DFT results

amorphous In-Zn oxide (In:Zn = 1:3), O atom (bonded to 1 In and 3 Zn at 1.95 to 2.22 Å), defect-free, quenched sample 1; r²SCAN (remark: such values missed their lab check; a learned potential made the glass); ¹⁷O NMR quadrupolar coupling parameter C_Q 1.91 MHz; EFG asymmetry parameter η 0.55
AlBaGe (space group P-6m2), r2SCAN structure; LAK (remark: the lattice has imaginary phonons at 295 K in one or more functionals); ⟨vF⟩ 5.41 ×10⁵ m/s
Si(001)/Si4O5N2 system, Si dangling bond (backed by three Si, a centre of the Pb family) with added S near the interface, 0.9 Å into the Si from interface 1; r²SCAN (remark: one site in one model; the site was built around H, so may be tight; a lower structure may be missing; a nearby site is lower; a lower state of another sort isn't counted; not checked against measurements); Eb(S) at constant q = -1 (vs. free S atom, Eb > 0 means bound) 3.29 eV; binding energy relative to an isolated S atom with the Fermi level at the Si conduction band minimum (positive = bound) 3.22 eV
an isolated pair of neutral V and Br atoms, lowest electronic state found, spin-unrestricted; scalar-relativistic r²SCAN; Nα − Nβ at R = 0.25 Å 2; Nα − Nβ at R = 0.3 Å 2; Nα − Nβ at R = 0.35 Å 0.00; Nα − Nβ at R = 0.4 Å 0.00; Nα − Nβ at R = 0.45 Å 0.00; Nα − Nβ at R = 0.5 Å 0.00
a-InGaZnO4 containing one V_O (cooling rate = 3 K/ps), 168-atom sample no. 3; DD-PBE0 (remark: a learned potential made the glass; not checked against measurements); long-range migration barrier from the lowest-energy site, charge state +2 1.43 eV
gas-phase reaction ScF2 → ScF + F; ωB97M(2)//PBE0-D3(BJ) (remark: not checked against measurements; a ground state's spin is unsure); bond dissociation enthalpy (BDE) at 298 K 626.4 kJ mol⁻¹
gaseous TeBr4, name: tellurium tetrabromide; r²SCAN-D4//ωB97X-D3(BJ) (remark: not checked against measurements); vertical ionization potential 9.39 eV; adiabatic IP 9.12 eV; electron affinity at the fixed neutral geometry 2.15 eV; adiabatic electron affinity 3.63 eV; first VDE of the corresponding monoanion 4.13 eV
α-quartz SiO2 (space group P3221), Nb_{Si} center, net spin 0 μB at charge +1 and 1 μB at charge 0; HSE06 + one-dimensional multiphonon theory (remark: the carrier changes its orbital on the way; from an extrapolated curve; other routes probably dominate; depends on where the coupling is taken; such values missed their lab check badly, and real capture can be far faster); direct NMP electron capture cross section, 300 K, charge state +1 5.2e-17 cm²; direct NMP electron capture cross section, 150 K, charge state +1 2.3e-17 cm²; direct NMP electron capture cross section, 450 K, charge state +1 1.5e-16 cm²; nonradiative electron capture coefficient at 300 K, direct multiphonon emission, for a center initially in charge state +1 8.6e-10 cm³/s; local Arrhenius activation energy of the electron-capture cross-section σn at about 300 K, trap charge +1 before capture 0.05 eV
a regular Ge-Ge bond near the interface of nitrided GeO2 on Ge(001), 1.1 Å into the Ge from interface 2, total charge 0, reaction: among the atoms of Ge-Ge + H2O, a step that breaks Ge-Ge and O-H and forms Ge-H and Ge-H; r²SCAN + transition-state theory with a kT/h prefactor (remark: one path at one site in one model; a more direct path may be much lower; not checked against measurements); lg(kf/s⁻¹), ZPE-corrected, at 125 °C -11.3; lg(kf/s⁻¹), ZPE-corrected, at 400 °C -1.2; log10(k_reverse [s⁻¹]) at 125 °C, incl. ZPE -1.3; log10(k_reverse [s⁻¹]) at 400 °C, incl. ZPE 4.8
Zn-doped brookite TiO2 (1 Zn on Ti sites and 1 oxygen vacancy per 8 f.u.), lowest arrangement found, stress-free; GGA-PBEsol (remark: the same calculation in r2SCAN+rVV10 missed its lab check; these methods wrongly put other TiO2 phases below rutile; the brookite cell's phonons weren't tested); E_rel (rutile reference) -29.2 meV per formula unit
C (space group Fd-3m), slip by 1/6[11-2] on (111), in the glide set, with 10×10²⁰ free holes per cm³; HSE06 on r²SCAN geometries (remark: not checked against measurements); unstable stacking fault energy γ_usf with relaxation only normal to the slip plane 5579 mJ/m²; GSFE at full slip (normal relaxation only) 305 mJ/m²
non-crystalline In–Ga–Zn oxide with [In]:[Ga]:[Zn] = 2:1:1, O atom (bonded to 4 In; to 2 In and 1 Ga without the defect; 2.58 Å from the defect) at interstitial H (charge -1; as H on metal; nearest metals Ga at 1.5 Å, In at 2.3 Å, In at 2.9 Å, In at 3.1 Å and In at 3.3 Å); HSE06 on r²SCAN geometries (remark: such values missed their lab check; a learned potential made the glass; usually not the lowest form at this charge; includes a lasting rearrangement of the glass); ¹⁷O NMR quadrupolar coupling parameter C_Q 2.02 MHz
an O vacancy with added H near the interface of amorphous Al2O3 on amorphous InGa3Zn2O8, 4.9 Å into the amorphous InGa3Zn2O8 from interface 1; r²SCAN (remark: one site in one model; a lower structure may be missing; the passivant doesn't stay bonded at the defect; includes a wider rearrangement of the stack; its depth differs with its charge; not checked against measurements); reaction energy of passivation with H2 as the atomic reservoir, EF at midgap of amorphous InGa3Zn2O8 (negative if exothermic) -1.58 eV
H3PO4(aq) + SiH(OSiH3)3(aq) → Si(OSiH3)3(OP(O)(OH)2)(aq) + H2(aq), undissociated molecules at 1 mol/L in pure water, no explicit solvent; DLPNO-CCSD(T)/CBS//B3LYP-D4 plus ωB97M-V/SMD solvation (remark: checked against only a few measurements); reaction Gibbs energy ΔrG at 25 °C -77.9 kJ mol⁻¹
an isolated pair of neutral O and Cd atoms, lowest electronic state found, relative to the separate atoms; scalar-relativistic PBE0 (remark: not checked against measurements); two-body interaction energy at 1.8 Å separation -0.561 eV; two-body interaction energy at 2 Å separation -1.020 eV
wurtzite-structure Al0.75Sc0.25N with 6.25% anion-site occupancy by oxygen and 2.08% charge-compensating metal-site vacancies, (0001) film at -3% biaxial strain, one quasi-random Al35Sc12N45O3 cell; r²SCAN+rVV10; density ρ 3.446 g/cc; effective IR-active phonon frequency for E ⊥ c 653 1/cm; effective frequency of polar phonons polarized along c 560 1/cm